| Crystal | Symmetry | Method | Energy difference ΔE with respect to the Ibam phase [meV/atom] |
|---|---|---|---|
| SiS2 | P2_1/c | PET-OMat-S+D3(BJ) (machine-learned potential) | -5.91 |